Simulation summary

| Compound | Case | Method | Remark | Result |
|---|---|---|---|---|
| the gas-phase reaction V(NEtMe)4 + H2O → V(NEtMe)3(OH) + HNEtMe | - | transition-state theory on ωB97M-V//PBE0-D3(BJ) | not checked against measurements; the barrier from the reactants' complex may be much higher | log10 of the rate per molecule in s⁻¹ under 100 Pa of the co-reactant (200 °C) -1.0; log10 of the rate per molecule in s⁻¹ under 100 Pa of the co-reactant (300 °C) -0.6; log10 of the rate per molecule in s⁻¹ under 100 Pa of the co-reactant (400 °C) -0.3 |
| gas-phase reaction Zn(OEt)2 + NH3 → Zn(NH2)(OEt) + EtOH | - | transition-state theory on r2SCAN-D4//PBE0-D3(BJ) | not checked against measurements; the saddle lies below the separated products; the reactants first form a complex; the barrier from the reactants' complex may be much higher | log10 of the rate per molecule in s⁻¹ under 100 Pa of the co-reactant (200 °C) 3.4; log10 of the rate per molecule in s⁻¹ under 100 Pa of the co-reactant (300 °C) 3.2; log10 of the rate per molecule in s⁻¹ under 100 Pa of the co-reactant (400 °C) 3.1 |
| gas-phase reaction HfCp2Cl2 + H2O → HfCpCl2(OH) + CpH | - | transition-state theory on ωB97M-V//PBE0-D3(BJ) | not checked against measurements; the barrier from the reactants' complex may be much higher | log10 of the rate per molecule in s⁻¹ under 100 Pa of the co-reactant (200 °C) -7.0; log10 of the rate per molecule in s⁻¹ under 100 Pa of the co-reactant (300 °C) -5.3; log10 of the rate per molecule in s⁻¹ under 100 Pa of the co-reactant (400 °C) -4.1 |
| the gas-phase reaction Ta(NEtMe)5 + NH3 → Ta(NH2)(NEtMe)4 + HNEtMe | - | transition-state theory on r2SCAN-D4//PBE0-D3(BJ) | not checked against measurements; the barrier from the reactants' complex may be much higher | log10 of the rate per molecule in s⁻¹ under 100 Pa of the co-reactant (200 °C) -0.9; log10 of the rate per molecule in s⁻¹ under 100 Pa of the co-reactant (300 °C) -0.4; log10 of the rate per molecule in s⁻¹ under 100 Pa of the co-reactant (400 °C) -0.1 |
| gas-phase reaction Ti(OtBu)4 + NH3 → Ti(NH2)(OtBu)3 + tBuOH | - | transition-state theory on PBE0-D3(BJ) | not checked against measurements; the saddle lies below the separated products; the barrier from the reactants' complex may be much higher | log10 of the rate per molecule in s⁻¹ under 100 Pa of the co-reactant (200 °C) -5.9; log10 of the rate per molecule in s⁻¹ under 100 Pa of the co-reactant (300 °C) -4.6; log10 of the rate per molecule in s⁻¹ under 100 Pa of the co-reactant (400 °C) -3.6 |
| gas-phase reaction NiCp2 + H2 → NiCpH + CpH | - | transition-state theory on CCSD(T)//PBE0-D3(BJ) | not checked against measurements; the saddle lies below the separated products; a large T1 diagnostic; the program warned about an electronic state; oxidative addition wasn't searched | log10 of the rate per molecule in s⁻¹ under 100 Pa of the co-reactant (200 °C) -15.2; log10 of the rate per molecule in s⁻¹ under 100 Pa of the co-reactant (300 °C) -11.7; log10 of the rate per molecule in s⁻¹ under 100 Pa of the co-reactant (400 °C) -9.2 |
| gas-phase reaction GaCp + H2O → Ga(OH) + CpH | - | transition-state theory on r2SCAN-D4//PBE0-D3(BJ) | not checked against measurements; the barrier from the reactants' complex may be much higher | log10 of the rate per molecule in s⁻¹ under 100 Pa of the co-reactant (200 °C) -2.7; log10 of the rate per molecule in s⁻¹ under 100 Pa of the co-reactant (300 °C) -1.6; log10 of the rate per molecule in s⁻¹ under 100 Pa of the co-reactant (400 °C) -0.9 |
| the gas-phase reaction Zn(OiPr)2 + HF → ZnF(OiPr) + iPrOH | - | transition-state theory on ωB97M-V//PBE0-D3(BJ) | not checked against measurements; the saddle lies below the separated products; the reactants first form a complex; the barrier from the reactants' complex may be much higher; at the collision or kT/h limit | log10 of the rate per molecule in s⁻¹ under 100 Pa of the co-reactant (300 °C) 6.9 |
| gas-phase reaction ZnF2 + H2S → ZnF(SH) + HF | - | transition-state theory on PBE0-D3(BJ) | not checked against measurements; the reactants first form a complex; the barrier from the reactants' complex may be much higher | log10 of the rate per molecule in s⁻¹ under 100 Pa of the co-reactant (200 °C) 6.2; log10 of the rate per molecule in s⁻¹ under 100 Pa of the co-reactant (300 °C) 5.8; log10 of the rate per molecule in s⁻¹ under 100 Pa of the co-reactant (400 °C) 5.5 |
| gas-phase reaction HfI4 + H2S → HfI3(SH) + HI | - | transition-state theory on PBE0-D3(BJ) | not checked against measurements; the barrier from the reactants' complex may be much higher | log10 of the rate per molecule in s⁻¹ under 100 Pa of the co-reactant (200 °C) -2.6; log10 of the rate per molecule in s⁻¹ under 100 Pa of the co-reactant (300 °C) -1.5; log10 of the rate per molecule in s⁻¹ under 100 Pa of the co-reactant (400 °C) -0.8 |
| the gas-phase reaction ZrCp(NMe2)3 + NH3 → ZrCp(NH2)(NMe2)2 + HNMe2 | - | transition-state theory on CCSD(T)//PBE0-D3(BJ) | not checked against measurements; the barrier from the reactants' complex may be much higher | log10 of the rate per molecule in s⁻¹ under 100 Pa of the co-reactant (200 °C) -1.5; log10 of the rate per molecule in s⁻¹ under 100 Pa of the co-reactant (300 °C) -0.9; log10 of the rate per molecule in s⁻¹ under 100 Pa of the co-reactant (400 °C) -0.5 |
| gas-phase reaction Hf(NEt2)4 + HF → HfF(NEt2)3 + HNEt2 | - | transition-state theory on PBE0-D3(BJ) | not checked against measurements; the reactants first form a complex; the barrier from the reactants' complex may be much higher | log10 of the rate per molecule in s⁻¹ under 100 Pa of the co-reactant (200 °C) 6.5; log10 of the rate per molecule in s⁻¹ under 100 Pa of the co-reactant (300 °C) 5.7; log10 of the rate per molecule in s⁻¹ under 100 Pa of the co-reactant (400 °C) 5.2 |
| gas-phase reaction GaMe2Cl + NH3 → GaMeCl(NH2) + CH4 | - | transition-state theory on r2SCAN-D4//PBE0-D3(BJ) | not checked against measurements; the barrier from the reactants' complex may be much higher | log10 of the rate per molecule in s⁻¹ under 100 Pa of the co-reactant (200 °C) -4.8; log10 of the rate per molecule in s⁻¹ under 100 Pa of the co-reactant (300 °C) -3.5; log10 of the rate per molecule in s⁻¹ under 100 Pa of the co-reactant (400 °C) -2.5 |
| gas-phase reaction AsH2(tBu) + NH3 → AsH(tBu)(NH2) + H2 | - | transition-state theory on r2SCAN-D4//PBE0-D3(BJ) | not checked against measurements; the barrier from the reactants' complex may be much higher | log10 of the rate per molecule in s⁻¹ under 100 Pa of the co-reactant (200 °C) -21.6; log10 of the rate per molecule in s⁻¹ under 100 Pa of the co-reactant (300 °C) -17.5; log10 of the rate per molecule in s⁻¹ under 100 Pa of the co-reactant (400 °C) -14.5 |
| gas-phase reaction SbI3 + NH3 → SbI2(NH2) + HI | - | transition-state theory on r2SCAN-D4//ωB97M-V | not checked against measurements; the saddle lies below the separated products; the barrier from the reactants' complex may be much higher | log10 of the rate per molecule in s⁻¹ under 100 Pa of the co-reactant (200 °C) -4.0; log10 of the rate per molecule in s⁻¹ under 100 Pa of the co-reactant (300 °C) -2.8; log10 of the rate per molecule in s⁻¹ under 100 Pa of the co-reactant (400 °C) -1.9 |
| gas-phase reaction Ir(acac)(chd) + H2 → IrH(chd) + Hacac | acac: acetylacetonato, chd: 1,3-cyclohexadiene | transition-state theory on CCSD(T)//ωB97M-V | not checked against measurements; the saddle lies below the separated products; oxidative addition wasn't searched | log10 of the rate per molecule in s⁻¹ under 100 Pa of the co-reactant (200 °C) -9.2; log10 of the rate per molecule in s⁻¹ under 100 Pa of the co-reactant (300 °C) -6.9; log10 of the rate per molecule in s⁻¹ under 100 Pa of the co-reactant (400 °C) -5.3 |
| the gas-phase reaction RuCp2 + HF → RuCpF + CpH | - | transition-state theory on PBE0-D3(BJ) | not checked against measurements; the saddle lies below the separated products; the barrier from the reactants' complex may be much higher | log10 of the rate per molecule in s⁻¹ under 100 Pa of the co-reactant (200 °C) -18.1; log10 of the rate per molecule in s⁻¹ under 100 Pa of the co-reactant (300 °C) -13.2; log10 of the rate per molecule in s⁻¹ under 100 Pa of the co-reactant (400 °C) -9.8 |
| gas-phase reaction Co(MeCp)(CO)2 + NH3 → Co(NH2)(CO)2 + MeCpH | - | transition-state theory on CCSD(T)//PBE0-D3(BJ) | not checked against measurements; the saddle lies below the separated products; a ground state's spin is unsure; a large T1 diagnostic; the products need a change of spin; the barrier from the reactants' complex may be much higher | log10 of the rate per molecule in s⁻¹ under 100 Pa of the co-reactant (200 °C) -19.6; log10 of the rate per molecule in s⁻¹ under 100 Pa of the co-reactant (300 °C) -15.7; log10 of the rate per molecule in s⁻¹ under 100 Pa of the co-reactant (400 °C) -13.0 |
| gas-phase reaction Nb(NMe2)5 + H2 → NbH(NMe2)4 + HNMe2 | - | transition-state theory on PBE0-D3(BJ) | not checked against measurements | log10 of the rate per molecule in s⁻¹ under 100 Pa of the co-reactant (200 °C) -5.2; log10 of the rate per molecule in s⁻¹ under 100 Pa of the co-reactant (300 °C) -3.7; log10 of the rate per molecule in s⁻¹ under 100 Pa of the co-reactant (400 °C) -2.6 |
| the gas-phase reaction P(NEt2)3 + NH3 → P(NH2)(NEt2)2 + HNEt2 | - | transition-state theory on ωB97M(2)//PBE0-D3(BJ) | not checked against measurements; the barrier from the reactants' complex may be much higher | log10 of the rate per molecule in s⁻¹ under 100 Pa of the co-reactant (200 °C) -22.3; log10 of the rate per molecule in s⁻¹ under 100 Pa of the co-reactant (300 °C) -18.0; log10 of the rate per molecule in s⁻¹ under 100 Pa of the co-reactant (400 °C) -15.0 |
| gas-phase reaction AsI3 + NH3 → AsI2(NH2) + HI | - | transition-state theory on CCSD(T)//PBE0-D3(BJ) | not checked against measurements; the saddle lies below the separated products; the barrier from the reactants' complex may be much higher | log10 of the rate per molecule in s⁻¹ under 100 Pa of the co-reactant (200 °C) -3.4; log10 of the rate per molecule in s⁻¹ under 100 Pa of the co-reactant (300 °C) -2.3; log10 of the rate per molecule in s⁻¹ under 100 Pa of the co-reactant (400 °C) -1.5 |
| the gas-phase reaction ZrCp2Cl2 + H2O → ZrCpCl2(OH) + CpH | - | transition-state theory on PBE0-D3(BJ) | not checked against measurements; the barrier from the reactants' complex may be much higher | log10 of the rate per molecule in s⁻¹ under 100 Pa of the co-reactant (200 °C) -7.0; log10 of the rate per molecule in s⁻¹ under 100 Pa of the co-reactant (300 °C) -5.3; log10 of the rate per molecule in s⁻¹ under 100 Pa of the co-reactant (400 °C) -4.1 |
| the gas-phase reaction Ge(hmds)2 + NH3 → Ge(NH2)(hmds) + SiMe3(NHSiMe3) | hmds: bis(trimethylsilyl)amido | transition-state theory on ωB97M-V//PBE0-D3(BJ) | not checked against measurements; the barrier from the reactants' complex may be much higher | log10 of the rate per molecule in s⁻¹ under 100 Pa of the co-reactant (200 °C) -2.2; log10 of the rate per molecule in s⁻¹ under 100 Pa of the co-reactant (300 °C) -1.5; log10 of the rate per molecule in s⁻¹ under 100 Pa of the co-reactant (400 °C) -1.0 |
| the gas-phase reaction MoCpEt(CO)3 + NH3 → MoCp(NH2)(CO)3 + C2H6 | - | transition-state theory on ωB97M(2)//PBE0-D3(BJ) | not checked against measurements; the barrier from the reactants' complex may be much higher | log10 of the rate per molecule in s⁻¹ under 100 Pa of the co-reactant (200 °C) -23.2; log10 of the rate per molecule in s⁻¹ under 100 Pa of the co-reactant (300 °C) -18.6; log10 of the rate per molecule in s⁻¹ under 100 Pa of the co-reactant (400 °C) -15.4 |
| gas-phase reaction Ge(OiPr)4 + H2S → Ge(OiPr)3(SH) + iPrOH | - | transition-state theory on ωB97M-V//PBE0-D3(BJ) | not checked against measurements; the barrier from the reactants' complex may be much higher | log10 of the rate per molecule in s⁻¹ under 100 Pa of the co-reactant (200 °C) -6.3; log10 of the rate per molecule in s⁻¹ under 100 Pa of the co-reactant (300 °C) -4.8; log10 of the rate per molecule in s⁻¹ under 100 Pa of the co-reactant (400 °C) -3.8 |
| the gas-phase reaction Si(OiPr)4 + HF → SiF(OiPr)3 + iPrOH | - | transition-state theory on ωB97M(2)//PBE0-D3(BJ) | not checked against measurements; the barrier from the reactants' complex may be much higher | log10 of the rate per molecule in s⁻¹ under 100 Pa of the co-reactant (200 °C) -3.9; log10 of the rate per molecule in s⁻¹ under 100 Pa of the co-reactant (300 °C) -2.7; log10 of the rate per molecule in s⁻¹ under 100 Pa of the co-reactant (400 °C) -1.9 |
| gas-phase reaction SiH2(NMe2)2 + HF → SiHF(NMe2)2 + H2 | - | transition-state theory on PBE0-D3(BJ) | not checked against measurements; the barrier from the reactants' complex may be much higher | log10 of the rate per molecule in s⁻¹ under 100 Pa of the co-reactant (200 °C) -7.9; log10 of the rate per molecule in s⁻¹ under 100 Pa of the co-reactant (300 °C) -6.2; log10 of the rate per molecule in s⁻¹ under 100 Pa of the co-reactant (400 °C) -4.9 |
| gas-phase reaction Rh(OAc)3 + H2 → RhH(OAc)2 + AcOH | - | transition-state theory on ωB97M(2)//PBE0-D3(BJ) | not checked against measurements; oxidative addition wasn't searched | log10 of the rate per molecule in s⁻¹ under 100 Pa of the co-reactant (200 °C) -3.8; log10 of the rate per molecule in s⁻¹ under 100 Pa of the co-reactant (300 °C) -2.3; log10 of the rate per molecule in s⁻¹ under 100 Pa of the co-reactant (400 °C) -1.3 |
| gas-phase reaction TiCp2Me2 + HF → TiCpMe2F + CpH | - | transition-state theory on ωB97M(2)//PBE0-D3(BJ) | not checked against measurements; the barrier from the reactants' complex may be much higher | log10 of the rate per molecule in s⁻¹ under 100 Pa of the co-reactant (200 °C) -6.8; log10 of the rate per molecule in s⁻¹ under 100 Pa of the co-reactant (300 °C) -5.0; log10 of the rate per molecule in s⁻¹ under 100 Pa of the co-reactant (400 °C) -3.8 |
| gas-phase reaction TiI4 + H2S → TiI3(SH) + HI | - | transition-state theory on r2SCAN-D4//PBE0-D3(BJ) | not checked against measurements; the barrier from the reactants' complex may be much higher | log10 of the rate per molecule in s⁻¹ under 100 Pa of the co-reactant (200 °C) -4.5; log10 of the rate per molecule in s⁻¹ under 100 Pa of the co-reactant (300 °C) -3.1; log10 of the rate per molecule in s⁻¹ under 100 Pa of the co-reactant (400 °C) -2.0 |
| gas-phase reaction Ta(NMe2)5 + NH3 → Ta(NH2)(NMe2)4 + HNMe2 | - | transition-state theory on PBE0-D3(BJ) | not checked against measurements; the barrier from the reactants' complex may be much higher | log10 of the rate per molecule in s⁻¹ under 100 Pa of the co-reactant (200 °C) -0.6; log10 of the rate per molecule in s⁻¹ under 100 Pa of the co-reactant (300 °C) -0.2; log10 of the rate per molecule in s⁻¹ under 100 Pa of the co-reactant (400 °C) 0.0 |
| gas-phase reaction Mo(NEtMe)6 + H2O → Mo(NEtMe)5(OH) + HNEtMe | - | transition-state theory on ωB97M(2)//PBE0-D3(BJ) | not checked against measurements; the barrier from the reactants' complex may be much higher | log10 of the rate per molecule in s⁻¹ under 100 Pa of the co-reactant (200 °C) -19.9; log10 of the rate per molecule in s⁻¹ under 100 Pa of the co-reactant (300 °C) -16.3; log10 of the rate per molecule in s⁻¹ under 100 Pa of the co-reactant (400 °C) -13.7 |